Computed values

Formula  Space group  Theory  Remark  Formation energy [eV per atom]
CsK2As  Fm-3m  RPA@r²SCAN  -  -0.43
SrLaNi4  F-43m, no. 216  vdW-DF2  -  -0.28
Cs$_{2}$AgRhF$_{6}$  Fm$\bar{3}$m, cubic  BLYP  doubtful: it includes the strain energy of another functional's geometry  -2.11
CsTe  Pbam, orthorhombic  WC  doubtful: it includes the strain energy of another functional's geometry  -0.86
NaPbIrH6  P3m1  RPA@r²SCAN  -  -0.07
Ba$_{5}$Bi$_{2}$OTe  P4/mmm, tetragonal  MACE-MPA-0 (machine-learned potential)  -  -1.50
Gd$_{3}$AlO  P$\bar{4}$m2, tetragonal  HSE06 hybrid DFT  -  -1.33
MgY$_{3}$C  Pm$\bar{3}$m, cubic  SCAN  doubtful: it includes the strain energy of another functional's geometry  -0.32